Simulation summary

According to vdW-DF-C09, Mg8SSe7 (space group P3m1) ((0001) plane strained biaxially by -1.5%) has a hole effective mass (harmonic mean over directions) of 0.751 m₀.
According to DFT-PBEsol, cadmium mercury telluride (CdHg2Te3) (space group Cmc21) has an enthalpy of formation of -0.2 eV/atom.
At the DFT (r2SCAN) level, BaAg2CuF8 (space group I-4) shows a unit-cell parameter a of 5.963 Å, a length of lattice vector c of 9.355 Å, a D_calc of 5.677 g/cc and a mean NN distance of 2.036 Å.
At the MACE-MPA-0 (machine-learned potential) level, neptunium sulfide (NpS2) (space group P4/nmm) shows an isotropic shear modulus μ (Hill approximation) of 42.36 GPa, an aggregate Young's modulus Y (VRH) of 109.2 GPa, a stiffness matrix element C11 of 140.7 GPa, a stiffness matrix element C12 of 50.72 GPa, a stiffness matrix element C13 of 60.46 GPa and a stiffness matrix element C33 of 155.7 GPa.